Simulation summary

Task: estimate the r2SCAN result for an O atom (bonded to 1 In and 2 Ga; 2.44 Å from the defect) at an O vacancy holding one H (charge +1; as H on metal; the missing O was bonded to 2 Ga and 1 Zn; nearest metals Ga at 1.7 Å, Ga at 2.2 Å, Zn at 2.7 Å, Ga at 2.9 Å and Ga at 3.5 Å) in amorphous mixed oxide of indium, gallium and zinc in the atomic proportions 1:4:1 (remark: not checked against measurements; a learned potential made the glass; without the cell's charged background, about 0.2 eV higher per unit of positive charge; with the core hole its sign may differ).
Answer: initial-state O 1s binding-energy shift (relative to its element's mean in the defect-free film) 0.38 eV and initial-state O 1s binding-energy shift (relative to the same atom without the defect) 0.58 eV

Task: estimate the harmonic transition-state theory on RPBE//rev-vdW-DF2 result for the reaction HI* → H* + I* on Rh(111) precovered with 9.9 CO per nm² (1.01 nm² cell).
Answer: log10 of the backward rate constant in s⁻¹ (300 °C, per site at unit coverages) -0.4

Task: estimate the RPBE result for diffusion of indium in bulk ruthenium (remark: the same calculation in r2SCAN missed its lab check).
Answer: activation energy including any defect formation 4.43 eV

Task: estimate the rev-vdW-DF2 result for an ordered monolayer of the alcohol C18H38O (R-OH → RO* + ½ H2, R = octadecyl) on bare Au(111) (4.58 molecules per nm², 1 per cell) (remark: this kind of calculation missed its lab check; such tilts were far too large; without the herringbone reconstruction).
Answer: tilt of the tails from the surface normal 39 degrees

Task: estimate the HSE06 result for a Ti_Hf-C_O pair in HZO (HfZrO4) (Pc, No. 7) (polar orthorhombic phase, Hf and Zr in alternate (001) planes, charge -1, spin 1/2, on the O site with 2 Hf and 1 Zr at a mean 2.11 Å, about C1 symmetry, nucleus: Hf with 6 O at 2.04 to 2.27 Å and 1 C at 2.25 Å, 2.25 Å from the atom with the most spin) (remark: hardly checked against measurements for such a metal; this charge is never the stable one; the isotropic part lacks core polarization).
Answer: isotropic ¹⁷⁷Hf hyperfine coupling a -6.14 MHz and axial ¹⁷⁷Hf hyperfine coupling b (A∥ = a + 2b) 0.82 MHz

Q: What does transition-state theory on r²SCAN+rVV10 with RPBE's prefactor give for a single Ir adatom at a B step (with a triangular microfacet) of fcc Co(111) (remark: this method missed its lab check on barriers; the adatom is metastable, as it's lower once it enters or rearranges the surface; only a scale, as the barrier is under 3 kT)?
A: The rate per path of hopping on the terrace (25 °C) is 2.8e+11 s⁻¹, the rate per path of hopping on the terrace (100 °C) is 4.1e+11 s⁻¹, the rate per path of hopping on the terrace (250 °C) is 6.3e+11 s⁻¹ and the rate per path of hopping on the terrace (400 °C) is 8e+11 s⁻¹.

Q: What does HSE06 give for a normal Si-Si bond with an extra H atom near the interface of SiO2 on the (001) face of relaxed Si0.5Ge0.5 (Si0.5Ge0.5 side of interface 2, d = 0.7 Å) (remark: one site in one model; the passivant doesn't stay bonded at the defect; not checked against measurements)?
A: The binding energy (positive if bound) relative to interstitial H 8.6 Å into the Si0.5Ge0.5 (Fermi level at the CBM of Si0.5Ge0.5) is 0.23 eV.

Q: What does harmonic transition-state theory on r²SCAN+rVV10//rev-vdW-DF2 give for the reaction Ir(cod)(Cp)* → Ir(cyclo[CCH2CH2CHCHCH2CH2CH])(Cp)* + H* on Ir(111) precovered with 1.2 (Cp) per nm² (1.61 nm² cell, cod: 1,5-cyclooctadiene) (remark: the same calculation in rev-vdW-DF2 missed its lab check on clean surfaces' barriers; any barrier to entering the layer is left out; may be too fast, as any rise to the separated fragments isn't counted)?
A: The log10 of the reaction probability per collision from the gas (300 °C, if the layer doesn't block it) is 0.0.

Task: estimate the r2SCAN result for a Ti_Hf-Si_Hf pair in ferroelectric orthorhombic hafnium oxide (charge 0, C1 symmetry, local vibrational mode: the only one, mostly of atoms other than the defect's Si) (remark: its lab check passed, but had no case like this; may lie within the host's longitudinal optical band).
Answer: harmonic wavenumber 820 cm-1

Task: estimate the HSE06 result for a Mn_Ga-B_Ga pair in wurtzite gallium nitride (charge +1, spin 3/2, about C1 symmetry, nucleus: Ga with 4 N at 1.93 to 2.01 Å, 3.24 Å from the atom with the most spin) (remark: the isotropic part lacks core polarization).
Answer: principal ⁶⁹Ga hyperfine value (smallest in size) 20.0 MHz, principal ⁶⁹Ga hyperfine value (middle in size) 20.2 MHz and principal ⁶⁹Ga hyperfine value (largest in size) 24.6 MHz

Q: What does PBE0-D4//rev-vdW-DF2 give for solid Fe(C5H4Me)2 (molecular solid, P21/c, 4 f.u. per primitive cell) (remark: the same calculation in rev-vdW-DF2 missed its lab check on differences between like compounds)?
A: The sublimation enthalpy at 298 K is 76.7 kJ/mol.

Q: What does ωB97M-V//ωB97X-D3(BJ) give for the gas-phase dissociative electron attachment e⁻ + MnCp(CO)(PF3) → MnCp(CO)⁻ + PF3 (remark: not checked against measurements; a ground state's spin is unsure; spin-contaminated)?
A: The thermochemical threshold energy at 0 K is 0.35 eV.

Q: What does r²SCAN+rVV10//rev-vdW-DF2 give for the gas-to-solid reaction forming one HfSi(s) from HfCl4(g) and 3 SiH4(g), with 2 SiCl2(g) and 6 H2(g) as by-products (remark: this method missed its lab check, putting depositions too far uphill)?
A: The electronic reaction energy is 4.08 eV, the reaction free energy with each gas at 1 bar (200 °C) is 1.57 eV, the reaction free energy with each gas at 1 bar (300 °C) is 1.10 eV and the reaction free energy with each gas at 1 bar (400 °C) is 0.62 eV.

Task: estimate the TASK result for a polar-face SiO2/4H-SiC structure with one Si atom near the interface replaced by C (6.4 Å from the SiO2/4H-SiC(000-1) C-face interface (interface 2), on the 4H-SiC side) (remark: one site in one model; shallow levels aren't counted).
Answer: stable charge across the gap of 4H-SiC 0.00 e

Task: estimate the HSE06-D3(BJ)//r²SCAN+rVV10 result for the etch step (*C)3Si• + PF5(g) → (*C)3SiF + PF4(g) (the dangling bond taking F from PF5) on 4H-SiC(0001) with a single hydrogen atom chemisorbed on each first-layer Si atom (simulation cell of 0.98 nm²) (remark: not checked against measurements; on the hexagonally stacked one of this polytype's two terraces).
Answer: adsorption energy before reaction (negative if bound) -0.26 eV, reaction energy (from the separated reactants to the separated products) -1.05 eV, reaction energy (from the separated reactants to the adsorbed products, before desorption) -1.33 eV and desorption energy of the gaseous product 0.28 eV

Task: estimate the PBEsol result for Pca2₁ Hf0.5Zr0.5O2 with 3.12% Sr on cation sites, compensated by vacancies on 1.56% of O sites (ε = 0% (biaxial), (001) film, Zr16Hf15SrO63 SQS supercell, uniform P reversal, spacer and polar layers trading places) (remark: the same calculation in r2SCAN+rVV10 missed its lab check; real films switch at far lower fields).
Answer: intrinsic coercive field from the path's steepest slope (forward) 11.4 MV/cm and intrinsic coercive field from the path's steepest slope (backward) 9.5 MV/cm

Task: estimate the r²SCAN+rVV10 result for wurtzite GaN co-doped with Ca (16.7% of cation sites) and Zr (16.7% of cation sites) ((0001) epitaxial film, +2% biaxial strain, alloy modeled by one Ga32Ca8Zr8N48 SQS).
Answer: effective coordination number of N 3.6 and mean bond length of N 2.012 Å

Task: estimate the r2SCAN result for diffusion of the N self-interstitial along the (10-11) twin boundary in WC-type TaN (remark: not checked against measurements).
Answer: segregation energy from the same defect in bulk TaN (negative if bound) -3.90 eV

Q: What does r²SCAN+rVV10 give for a C atom (in C2H6Al; bonded to 3 H and Al, and to Zn of the surface) of the adsorbed product of the step AlMe3 → AlMe2* + Me* on pristine wurtzite ZnO(10-10) (at a coverage of 0.75/nm²) (remark: the product may have lower forms)?
A: The shortest bond length C-H is 1.10 Å, the longest bond length C-H is 1.11 Å, the bond length C-Al is 2.07 Å, the bond length C-Zn (to the surface) is 2.26 Å and the height above the adsorbate-free surface's top heavy atom is 2.1 Å.

Q: What does HSE06 give for the point defect Ni_Si in sinoite (disilicon dinitride oxide) (charge -2, spin 1, about C1 symmetry, nucleus: N with 2 Si at 1.64 to 1.65 Å and 1 Ni at 1.93 Å, 1.93 Å from the atom with the most spin)?
A: The isotropic ¹⁴N hyperfine coupling a is 2.39 MHz, the axial ¹⁴N hyperfine coupling b (A∥ = a + 2b) is 1.16 MHz, the net spin on the atom (in its Voronoi cell) is 0.039 electrons, the net s spin on the atom (in its PAW sphere) is 0.002 electrons and the net p spin on the atom (in its PAW sphere) is 0.021 electrons.

Task: estimate the r²SCAN+rVV10//rev-vdW-DF2 result for the reaction H2* + Cl* → HCl* + H* on Si-terminated tetragonal WSi2(112) precovered with 8.0 Cl per nm² (1.24 nm² cell) (remark: the same calculation in rev-vdW-DF2 missed its lab check on clean surfaces' barriers; the layer has a lower arrangement that the search missed; the barrier may be too high, as the path starts above the reactants' lowest state; the surface itself rearranges; may include a further rebuilding of the surface; DFT didn't follow the whole path).
Answer: energy of the transition state less that on the clean surface, both relative to the gas 1.11 eV

Q: What does r2SCAN give for a Ga atom (bonded to 4 O; 3.99 Å from the defect) at an O vacancy holding one H (charge -1; as H on metal; the missing O was bonded to 2 Ga and 1 Zn; nearest metals Ga at 1.6 Å, Ga at 1.6 Å, Zn at 2.3 Å, Ga at 2.9 Å and Ga at 3.1 Å) in a-GaZnO (Ga:Zn = 5:1) (remark: not checked against measurements; a learned potential made the glass; metals trap two of the electrons; without the cell's charged background, about 0.2 eV higher per unit of positive charge; with the core hole its sign may differ)?
A: The initial-state Ga 1s binding-energy shift (relative to its element's mean in the defect-free film) is 0.22 eV and the initial-state Ga 1s binding-energy shift (relative to the same atom without the defect) is 0.09 eV.

Task: estimate the LAK on r²SCAN geometries result for an In atom (neighbours O at 2.11, 2.13, 2.25, 2.26, 2.27 and 2.50 Å; nearest metal Ga at 3.10 Å; 4.33 Å from the defect) at an O vacancy holding one H (charge 0; as H on metal; the missing O was bonded to 4 Ga; nearest metals Ga at 1.7 Å, Ga at 2.0 Å, Ga at 2.1 Å, Ga at 2.1 Å and Ga at 3.3 Å) in a-InGaO (In:Ga = 1:2) (remark: a learned potential made the glass; this form is never the stable one in HSE06).
Answer: net s spin on the atom (in its PAW sphere) 0.006 electrons, net p spin on the atom (in its PAW sphere) 0.003 electrons and net d spin on the atom (in its PAW sphere) 0.001 electrons

Q: What does LAK on r²SCAN geometries give for an O atom (of a hydroxyl; neighbours Zn at 1.96 Å (which has 4 O), Zn at 1.96 Å (4 O), Zn at 2.19 Å (5 O); H at 0.978 Å; 0.98 Å from the defect) at interstitial H (charge +1; as a hydroxyl; nearest metals Zn at 2.4 Å, Zn at 2.5 Å, Zn at 2.5 Å, In at 2.6 Å and In at 3.0 Å) in amorphous mixed oxide of indium, gallium and zinc in the atomic proportions 2:1:2 (remark: such values missed their lab check; a learned potential made the glass; includes a lasting rearrangement of the glass)?
A: The quadrupole coupling C_Q of ¹⁷O is -6.21 MHz and the field-gradient asymmetry η is 0.45.